Computed values

crystal	symmetry	case	functional	result
Hf4Zr2CN5	C2/m, monoclinic	As incorporated on the N sublattice (site 2 of 3), 1/15 substitution	r2SCAN	mean density of states in a window of roughly ±0.4 eV centred on EF 0.276 states/eV per atom
L12 VPt3	-	Mg incorporated on the Pt sublattice, 1/24 substitution	r2SCAN	mean density of states in a window of roughly ±0.4 eV centred on EF 0.798 states/eV per atom; degree of spin polarisation around EF 68.46 %; total magnetization of the cell 11.81 Bohr magnetons; maximum local spin moment 1.831 Bohr magnetons
Hf4IrAs	P4/mcc	-	HSE06	mean density of states in a window of roughly ±0.4 eV centred on EF 0.632 states/eV per atom
YRh2Zn3	P6/mmm, hexagonal	Ru incorporated on the Rh sublattice, 1/12 substitution	r2SCAN	mean density of states in a window of roughly ±0.4 eV centred on EF 0.612 states/eV per atom